Simulation summary

UPAs (space group P4/nmm), (100) surface, 3.8 Å thick by r2SCAN -> magnetization M 0.00 Bohr magnetons per atom
MgB (space group R-3m), neutral boron-site vacancy, 52-atom host supercell by r2SCAN -> average displacement of first-nearest-neighbor atoms away from the defect site 0.231 Å, max. displacement of host atoms 0.231 Å
CrCu8 (space group I4/mmm), (001) surface, 7.3 Å film by r2SCAN -> DOS within ~0.2 eV of EF 0.379 states/eV per atom, spin polarization near EF -3.68 %, maximum atom-resolved spin moment 3.950 μ_B
Ti₄IrCu (space group P4/mmm) by HSE06 (remark: doubtful: it includes the strain energy of another functional's geometry) -> formation energy per atom -0.46 eV atom⁻¹